DFT results

PBEsol0 predicts that Hf2TiPtS8 (P2/m) has a strong-absorption edge at α = 10 × 10⁴ cm⁻¹ of 2.413 eV, a R(589 nm) of 30.08 %, a real refractive index (589 nm) of 3.429, an absorption index k at 589 nm of 0.006, a real refractive index (193 nm) of 1.899 and an absorption index k at 193 nm of 1.272.